Simulation summary

rVV10 gives orthorhombic W2MoNbSe8 [#25] a volume of 22 Å³/atom.